Simulation summary

| crystal | space group | system | method | result |
|---|---|---|---|---|
| α-AgSbS$_2$ | C2/c | - | r2SCAN | magnetic moment 0.00 μ_B/atom |
| Sc2Ir3Al | Cmmm | (100) surface | r2SCAN | surface energy γ 2.17 J m⁻² |
| Li$_3$LaAs$_2$ | P-3m1 | - | r2SCANh | calculated energy band gap 1.15 eV |
| ScMg$_2$Au$_3$ | P-3m1 | - | r2SCAN | mean E$_{vac}$ for a set of vacancies 0.98 eV |